Calculated properties

cubic AlLi in Fd-3m, cell parameters taken from LiZn / DFT-PBEsol / Debye temperature from elastic constants 665.8 K
HfMoN in P3m1 / DFT-PBEsol / Debye temperature from elastic constants 457.0 K
AlN, at 1.5 GPa / DFT-PBEsol / Debye temperature from elastic constants 915.8 K [experimental value: AlN (P63mc) at ambient pressure: Debye temperature 1150 K (298 K)]
tetragonal LiBGeS4 in I-4 / DFT-PBEsol / Debye temperature from elastic constants 356.8 K